Simulation summary

| Crystal | Space group | Case | Method | CBM depth below vacuum [eV] |
|---|---|---|---|---|
| monoclinic Cu2HfSe3 | P2_1/m | two-dimensional (2D) nanosheet, layer count 2 | vdW-DF-C09 | 4.51 |
| rhombohedral BaSrPBr | R3m | (11-20) slab, 4.5-Å-thick slab | MS0 | 1.57 |
| orthorhombic BaCaCdSb2 | Cmc2_1 | (100) slab, 9.4-Å-thick slab | DFT (PBEsol) | 3.02 |
| HgZn4SeTe4 | R3m | (11-20) surface, 8.6 Å film | HISS | 3.48 |
| rhombohedral BaGdO3 | R-3c | (10-10) slab, 7.1-Å-thick slab | HSE06 hybrid DFT | 3.76 |
| monoclinic Ca6S5 | C2/m | (010) slab, 17.9-Å-thick slab | SOGGA | 2.68 |
| monoclinic GaI2 | C2 | (100) slab, 20.6-Å-thick slab | HSE12s | 3.63 |
| tetragonal Ag2HgSiSe4 | I-42m | (100) slab, 8.8-Å-thick slab | r2SCAN meta-GGA | 5.35 |
| Tl5F3Br2 | C2/m | (010) surface, 6.4 Å film | HSE06 hybrid DFT | 2.69 |
| MgTe | R-3m | sheet, 2 layers | r2SCAN+D4 | 2.98 |
| alpha-NaSbS2 | - | (001) slab, 5.7-Å-thick slab | r2SCAN meta-GGA | 3.83 |
| MoReS4 | - | sheet | DFT-LDA | 4.58 |